{"formula": "thorium heptaphosphide", "sg": "P212121", "xc": "DFT-r2SCAN", "mean Bader basin volume (Th) [Å³]": 20.6, "mean Bader basin volume (P) [Å³]": 18.8}
{"formula": "YAuO2", "sg": "R-3m", "xc": "DFT-r2SCAN", "bulk over shear modulus": 4.42, "longitudinal sound speed [km/s]": 4.52, "transverse sound speed [km/s]": 1.88, "mean sound speed [km/s]": 2.13, "Debye temperature [K]": 249, "minimum lattice thermal conductivity [W/(m K)]": 0.71}
{"formula": "Mg3TaIr4", "sg": "P4/mmm", "xc": "DFT-r2SCAN", "plasma frequency [eV]": 5.19, "rms Fermi velocity [×10⁵ m/s]": 8.31, "resistivity times mean free path [×10⁻¹⁶ Ω m²]": 16.0, "lowest plasma frequency [eV]": 4.83, "highest plasma frequency [eV]": 5.84, "resistivity times mean free path along best axis [×10⁻¹⁶ Ω m²]": 12.5}
{"formula": "Zr2VN2", "sg": "C2/m", "xc": "DFT-r2SCAN", "interband ε2 (0.5 eV)": 43, "interband ε2 (0.75 eV)": 38, "interband ε2 (1 eV)": 38, "interband ε2 (1.25 eV)": 29, "interband ε2 (1.5 eV)": 21, "interband ε2 (2 eV)": 19}